Calculated properties

According to r2SCAN, tetragonal BaGePtZn2 (I4mm, no. 107) has a states at the Fermi level of 0.38 per eV per atom. According to r2SCAN+rVV10, Gd2CoSiI2 (P3m1) has a states at the Fermi level of 0.29 per eV per atom. At the r2SCAN level, orthorhombic AlCrV6 (Amm2, no. 38) shows a states at the Fermi level of 1.19 per eV per atom. At the r2SCAN+rVV10 level, Sr2MgAg3Sb4 (P-4m2) shows a states at the Fermi level of 0.11 per eV per atom. According to r2SCAN, tetragonal AlGa4Rh5 (P4/mmm, no. 123) has a states at the Fermi level of 0.27 per eV per atom. At the r2SCAN level, rhombohedral AuPt3 (R-3m, no. 166) shows a states at the Fermi level of 1.26 per eV per atom. At the r2SCAN level, tetragonal Ag3GeSr (I4mm, no. 107) shows a states at the Fermi level of 0.41 per eV per atom. At the r2SCAN level, hexagonal B4YZr (P6/mmm, no. 191) shows a states at the Fermi level of 0.23 per eV per atom. At the r2SCAN level, orthorhombic AgAl3Au2CaY2 (Amm2, no. 38) shows a states at the Fermi level of 0.53 per eV per atom. According to r2SCAN, hexagonal SiSr2 (P63/mmc, no. 194) has a states at the Fermi level of 0.043 per eV per atom. At the r2SCAN level, monoclinic Ir3LaP2 (C2/m, no. 12) shows a states at the Fermi level of 0.22 per eV per atom. At the r2SCAN+U+rVV10 level, V3Br7Cl (P3m1) shows a states at the Fermi level of 0.58 per eV per atom.